Calculated properties

Task: estimate the r²SCAN-D4/SMD//B3LYP-D4 result for the aqueous oxidation of the Si-H bond of Si(OSiH3)3-H (a cluster model of silicon's native oxide) by HO2⁻ (microsolvated by 3 additional H2O, c(etchant) = 1 mol/L, oxidation in multiple steps) (remark: this method missed its lab check).
Answer: Gibbs energy of the reactant complex relative to the separated reactants (25 °C) 25.1 kJ/mol, Gibbs energy of the first transition state relative to the separated reactants (Si-O forms, 25 °C) 30.2 kJ/mol, Gibbs energy of the intermediate relative to the separated reactants (adduct, 25 °C) -1.9 kJ/mol, Gibbs energy of the second transition state relative to the separated reactants (H-O forms, Si-H breaks, O-O breaks and H transfer, 25 °C) 13.0 kJ/mol and Gibbs energy of the product complex relative to the separated reactants (25 °C) -459.8 kJ/mol

Q: What does ωB97M-V/C-PCM//B3LYP-D4 give for the wet-etch step in which aqueous H$_2$F$_3$⁻ breaks the Si-O bond of the SiO$_2$ cluster model Si(OH)$_2$F-OSi(OH)$_3$ (with 3 extra explicit water molecules and 1 M etchant, via an associative route) (remark: this method missed its lab check)?
A: The Gibbs energy of the reactant complex relative to the separated reactants (25 °C) is 14.4 kJ/mol, the Gibbs energy of the first transition state relative to the separated reactants (Si-F forms and 2 H transfers, 25 °C) is 27.1 kJ/mol, the Gibbs energy of the first intermediate relative to the separated reactants (adduct, 25 °C) is 6.2 kJ/mol, the Gibbs energy of the second transition state relative to the separated reactants (H transfer, 25 °C) is 22.9 kJ/mol, the Gibbs energy of the second intermediate relative to the separated reactants (adduct, 25 °C) is 20.4 kJ/mol and the Gibbs energy of the third transition state relative to the separated reactants (Si-O breaks, 25 °C) is 25.3 kJ/mol.

Task: estimate the LC-ωPBE-D3(BJ)/SMD//B3LYP-D4 result for the aqueous reaction Si(NH$_2$)$_3$-NHSiH$_3$ + HF + H$_3$O⁺ (Si–N cleavage, silicon nitride cluster model) (3 extra explicit H2O, [preassociated etchant] = 1 M, associative mechanism) (remark: this method missed its lab check).
Answer: Gibbs energy of the reactant complex relative to the separated reactants (25 °C) -42.3 kJ/mol, Gibbs energy of the first transition state relative to the separated reactants (Si-F forms, 25 °C) -26.1 kJ/mol, Gibbs energy of the first intermediate relative to the separated reactants (adduct, 25 °C) -113.3 kJ/mol, Gibbs energy of the second transition state relative to the separated reactants (Si-O forms, 25 °C) -80.3 kJ/mol, Gibbs energy of the second intermediate relative to the separated reactants (adduct, 25 °C) -91.1 kJ/mol and Gibbs energy of the third transition state relative to the separated reactants (2 H transfers, 25 °C) -89.0 kJ/mol

Task: estimate the ωB97M-V/SMD//B3LYP-D4 result for the aqueous-phase attack of the HF$_2$⁻ ion that cleaves the Si–N bond of Si(OH)F$_2$-NHSiH$_3$ (a cluster representing silicon nitride) (with 3 extra explicit water molecules and 1 M etchant, via an associative route) (remark: this method missed its lab check).
Answer: Gibbs energy of the reactant complex relative to the separated reactants (25 °C) 12.2 kJ/mol, Gibbs energy of the first transition state relative to the separated reactants (Si-F forms, 25 °C) 20.2 kJ/mol, Gibbs energy of the first intermediate relative to the separated reactants (adduct, 25 °C) -3.1 kJ/mol, Gibbs energy of the second transition state relative to the separated reactants (H transfer, 25 °C) 2.3 kJ/mol, Gibbs energy of the second intermediate relative to the separated reactants (adduct, 25 °C) -9.2 kJ/mol and Gibbs energy of the product complex relative to the separated reactants (25 °C) -50.6 kJ/mol

Task: estimate the ωB97M-V/C-PCM//B3LYP-D4 result for the aqueous cleavage of the Si-Si bond of Si(OSiH3)(SiH3)(OH)-SiH3 (a cluster model of silicon with oxygen) by OH⁻ (with 3 extra explicit water molecules and 1 M etchant, via an associative route) (remark: this method missed its lab check).
Answer: Gibbs energy of the reactant complex relative to the separated reactants (25 °C) -19.2 kJ/mol, Gibbs energy of the first transition state relative to the separated reactants (Si-O forms and H transfer, 25 °C) 28.4 kJ/mol, Gibbs energy of the first intermediate relative to the separated reactants (adduct, 25 °C) -2.9 kJ/mol, Gibbs energy of the second transition state relative to the separated reactants (Si-Si breaks, 25 °C) -5.4 kJ/mol, Gibbs energy of the second intermediate relative to the separated reactants (with the bond broken and a new group on the center, 25 °C) -32.2 kJ/mol and Gibbs energy of the third transition state relative to the separated reactants (H transfer, 25 °C) -25.1 kJ/mol

Task: estimate the ωB97M-V/C-PCM//B3LYP-D4 result for the aqueous cleavage of the Si-O bond of SiF-O at a corner of the cage Si4O6, whose other corners bear H (a cluster model of SiO2) by acid hydrolysis with H3O⁺ (with 3 extra explicit water molecules and 1 M etchant, via an associative route) (remark: this method missed its lab check; probably too high, as the hydronium must stay beside the bond).
Answer: Gibbs energy of the reactant complex relative to the separated reactants (25 °C) 40.0 kJ/mol, Gibbs energy of the first transition state relative to the separated reactants (Si-O forms and H transfer, 25 °C) 69.0 kJ/mol, Gibbs energy of the first intermediate relative to the separated reactants (adduct, 25 °C) 69.0 kJ/mol, Gibbs energy of the second transition state relative to the separated reactants (Si-O forms and H transfer, 25 °C) 72.4 kJ/mol, Gibbs energy of the second intermediate relative to the separated reactants (adduct, 25 °C) 64.9 kJ/mol and Gibbs energy of the third transition state relative to the separated reactants (H transfer, 25 °C) 64.2 kJ/mol

Q: What does LC-ωPBE-D3(BJ)/SMD//B3LYP-D4 give for the oxidation of In(OH)$_2$(H$_2$O)-PH$_2$ (cluster representation of InP) at its In–P bond by the aqueous H$_2$O$_2$/H$_3$O⁺ system (+3 explicit H2O, [preassociated etchant] = 1 M, stepwise oxidation) (remark: this method missed its lab check; includes the metal's uptake of water; the metal may hold too few waters)?
A: The Gibbs energy of the reactant complex relative to the separated reactants (25 °C) is -49.4 kJ/mol, the Gibbs energy of the first transition state relative to the separated reactants (P-O forms, O-O breaks and 2 H transfers, 25 °C) is 73.2 kJ/mol, the Gibbs energy of the first intermediate relative to the separated reactants (with the bond whole and no new group other than water on the metal after the oxidant has split, 25 °C) is -373.3 kJ/mol, the Gibbs energy of the second intermediate relative to the separated reactants (with the bond whole and a new group other than water on the metal after the oxidant has split, 25 °C) is -372.6 kJ/mol, the Gibbs energy of the third transition state relative to the separated reactants (In-O forms, 25 °C) is -357.3 kJ/mol and the Gibbs energy of the third intermediate relative to the separated reactants (with the bond whole and a new group other than water on the metal after the oxidant has split, 25 °C) is -374.0 kJ/mol.

Task: estimate the ωB97M-V/C-PCM//B3LYP-D4 result for the reaction in water in which peracetic acid oxidizes the Si–Si bond of Si(SiH$_3$)$_3$–SiH$_3$ (a molecular model of silicon) (concerted oxidation with 3 additional explicit waters, etchant concentration 1 mol L⁻¹) (remark: this method missed its lab check).
Answer: Gibbs energy of the reactant complex relative to the separated reactants (25 °C) 33.6 kJ/mol, Gibbs energy of the transition state relative to the separated reactants (2 Si-O bonds form, Si-Si breaks, O-O breaks and 3 H transfers, 25 °C) 127.4 kJ/mol and Gibbs energy of the product complex relative to the separated reactants (25 °C) -437.2 kJ/mol

Task: estimate the ωB97M-V/SMD//B3LYP-D4 result for the oxidation of the Si–H bond in the SiGeSn cluster model Si(SiH$_3$)(SnH$_3$)(OH)–H by H$_2$O$_2$ in aqueous solution (concerted oxidation with 3 additional explicit waters, etchant concentration 1 mol L⁻¹) (remark: this method missed its lab check).
Answer: Gibbs energy of the reactant complex relative to the separated reactants (25 °C) 21.1 kJ/mol and Gibbs energy of the product complex relative to the separated reactants (25 °C) -420.9 kJ/mol

Task: estimate the PBE0-D3(BJ)/SMD//B3LYP-D4 result for the wet-etch step in which aqueous OH⁻ cleaves the SiC or SiCO model cluster SiF$_3$-CH(SiH$_3$)$_2$ at the Si-C bond (with 3 extra explicit water molecules and 1 M etchant, via an associative route) (remark: this method missed its lab check).
Answer: Gibbs energy of the reactant complex relative to the separated reactants (25 °C) 33.7 kJ/mol, Gibbs energy of the first intermediate relative to the separated reactants (adduct, 25 °C) -54.8 kJ/mol, Gibbs energy of the second transition state relative to the separated reactants (Si-C breaks, 25 °C) 66.5 kJ/mol, Gibbs energy of the second intermediate relative to the separated reactants (with the bond broken and a new group on the center, 25 °C) 39.3 kJ/mol and Gibbs energy of the product complex relative to the separated reactants (25 °C) -129.9 kJ/mol

Task: estimate the ωB97M-V/C-PCM//B3LYP-D4 result for HF$_2$⁻ attack on Si(OSiH$_3$)$_3$–H (molecular model of native silicon oxide) in water with rupture of the Si–H bond (with 3 extra explicit water molecules and 1 M etchant, via an associative route) (remark: this method missed its lab check).
Answer: Gibbs energy of the reactant complex relative to the separated reactants (25 °C) 40.7 kJ/mol, Gibbs energy of the first transition state relative to the separated reactants (Si-F forms and Si-O forms, 25 °C) 80.2 kJ/mol, Gibbs energy of the first intermediate relative to the separated reactants (adduct, 25 °C) 69.7 kJ/mol, Gibbs energy of the second intermediate relative to the separated reactants (adduct, 25 °C) 39.0 kJ/mol, Gibbs energy of the third transition state relative to the separated reactants (Si-H breaks and H transfer, 25 °C) 86.3 kJ/mol and Gibbs energy of the product complex relative to the separated reactants (25 °C) -83.3 kJ/mol

Task: estimate the ωB97M-V/SMD//B3LYP-D4 result for the aqueous wet-etch step in which HF breaks the Ge-H bond of GeH(GeH$_3$)$_2$-H (a cluster model for germanium) (no further explicit waters, etchant at 1 mol/L, direct path with no adduct) (remark: this method missed its lab check).
Answer: Gibbs energy of the reactant complex relative to the separated reactants (25 °C) 22.5 kJ/mol, Gibbs energy of the transition state relative to the separated reactants (Ge-F forms, Ge-H breaks and H transfer, 25 °C) 169.2 kJ/mol and Gibbs energy of the product complex relative to the separated reactants (25 °C) -15.5 kJ/mol